Computed values

At the r2SCAN+SOC level, YFe2GeSi (I4mm) (-0.75% biaxial strain in the (001) plane) (remark: doubtful: the cells may be in different spin or electronic states, so their differences needn't come from the stated change) shows a total magnetic moment per atom of 0.72 Bohr magnetons per atom.
At the PBEsol level, tetragonal Ga3Co4Ge (P4/mmm, No. 123) shows a total magnetic moment per atom of 0.19 Bohr magnetons per atom.
According to HSE06+D3(BJ), TiPt2Se4Te2 (P-3m1) (-2% uniaxial strain along [11-20]) has a total magnetic moment per atom of 0.03 Bohr magnetons per atom.
At the PBEsol level, rhombohedral ErBaB2O6 (R-3, No. 148) shows a total magnetic moment per atom of 0.40 Bohr magnetons per atom.
As measured, unstrained Ni3Pt (Cu3Au type (L1_2), ordered, Pm-3m) has a saturation moment per atom of 0.38 μB (annealed, ordered; extrapolated to 0 K). According to r2SCAN, L12 Ni3Pt ((001) biaxial strain, ε = +1%) has a total magnetic moment per atom of 0.72 Bohr magnetons per atom.
At the PBEsol level, cubic Ga4InCuO8 (F-43m, No. 216) shows a total magnetic moment per atom of 0.01 Bohr magnetons per atom.
According to LDA, trigonal MnGe2SeTe2 (P3m1, No. 156) (remark: not the ground state) has a total magnetic moment per atom of 0.83 Bohr magnetons per atom.
According to MS-PBEl, B19 AuTi martensite ((001) biaxial strain, ε = +1%) has a total magnetic moment per atom of 0.56 Bohr magnetons per atom.
At the LMBJ level, Ni4SnSiO8 (F-43m) shows a total magnetic moment per atom of 0.57 Bohr magnetons per atom.
At the TASK level, tetragonal FeNb5 (P4/mmm, No. 123) shows a total magnetic moment per atom of 0.08 Bohr magnetons per atom.
According to SCAN, tetragonal ZnNiCo2N (P4/mmm, No. 123) (remark: doubtful: the cells may be in different spin or electronic states, so their differences needn't come from the stated change) has a total magnetic moment per atom of 0.59 Bohr magnetons per atom.
At the rMS-RPBEl level, hexagonal Co2Ru3W (P-6m2, No. 187) shows a total magnetic moment per atom of 0.48 Bohr magnetons per atom.